1. clean (110) facet of W, reaction TaCl5 → TaCl4* + Cl* at a full inhibitor layer of butanethiol (bound by BuSH → C4H9S* + ½ H2; 6.1 per nm²), 1.48 nm² cell: r2SCAN+rVV10 (remark: an unconfirmed saddle; the inhibitors move aside, over an unknown barrier) reacting Ta-Cl distance at the transition state 2.92 Å, reacting Ta-W distance at the transition state 2.86 Å, reacting Cl-W distance at the transition state 2.57 Å